DFT results

GaAl₅In₂Sb₂As₆ (Fmm2) was studied in DFT-HSE06, where its enthalpy of mixing ΔH_mix from the Pmm2 end members InAl₃SbAs₃ and InGa₃SbAs₃ equals -2.507 meV/atom.